FeSe (P4/nmm, no. 129), neutral Fe vacancy defect, -1.5% biaxial (001) strain, 32-atom supercell, Se-rich conditions
functional: rev-vdW-DF2
remark: doubtful: the cells may be in different spin or electronic states, so their differences needn't come from the stated change
energy of formation: -0.04 eV

ordered PbSe0.5Te0.5 (P-1, no. 2), neutral Pb vacancy defect (next to 2 Se and 4 Te), 24-site supercell, all Δμ = 0 relative to the elemental phases
functional: DFT-LDA
energy of formation: 1.68 eV

GaP (R-3m, no. 166), neutral antisite P on the Ga sublattice, +0.75% biaxial (0001) strain, 28-atom supercell, P-rich conditions
functional: DFT (PBE)
energy of formation: 1.58 eV

GeSi2 (P3m1), neutral Si vacancy (next to 1 Ge and 3 Si), 24-atom cell, Ge-rich
functional: DFT-LDA
remark: doubtful: it includes the strain energy of another functional's geometry
energy of formation: 3.10 eV

Ge3Si3N8 (R-3m), neutral Ge-on-Si antisite (6-fold site), 28-atom cell, from the pure elements
functional: DFT-LDA
remark: doubtful: it includes the strain energy of another functional's geometry
energy of formation: 2.65 eV

VNbO4 (P21/c), neutral O vacancy (next to 2 Nb and 1 V), 36-atom cell, from the pure elements
functional: DFT (PBEsol)
energy of formation: 5.74 eV

IrCoSi4 (R-3m, no. 166), neutral antisite Si on the Co sublattice, 24-site supercell, all Δμ = 0 relative to the elemental phases
functional: DFT (PBEsol)
energy of formation: 2.55 eV

MoSi4C5 (P3m1), neutral C vacancy (site 5 of 5), 40-atom cell, from the pure elements
functional: DFT (PBEsol)
energy of formation: 0.78 eV